DFT results

| formula | symmetry | theory | result |
|---|---|---|---|
| cubic NbCoRuZn | F-43m | r²SCAN | Fermi-level DOS projected onto Nb 4d orbitals (per eV per Nb atom) 0.20; Fermi-level DOS projected onto Co 3d orbitals (per eV per Co atom) 0.24; Fermi-level DOS projected onto Ru 4d orbitals (per eV per Ru atom) 0.18; Fermi-level DOS projected onto Zn 3d orbitals (per eV per Zn atom) 0.007 |
| monoclinic NH4VP2O7 | P21/c | HSE06 | maximum absolute site-projected moment within V spheres 1.54 μB |
| monoclinic Ba2CeAg2S5 | C2/m | r2SCAN+rVV10 | cerium 4f band centre (filled states only, valence band top at zero) -1.19 eV; S 3p orbital occupancy per atom 5.0; sulfur 3p band centre (filled states only, valence band top at zero) -2.32 eV |
| monoclinic Li4CoRuO6 | C2 | r2SCAN+U | total magnetic moment per atom 0.00 Bohr magnetons per atom |